First-principles data

1. Sn₃SSe₂ (P3̄m1, No. 164), neutral point defect V_S, 24-atom supercell, elemental reference states: LDA (remark: doubtful) formation energy 2.32 eV
2. hexagonal TaB₂, neutral point defect Oᵢ, supercell size: 24 atoms, chemical potential limit: B-rich: optB88-vdW (remark: doubtful: it includes the strain energy of another functional's geometry) formation energy 2.03 eV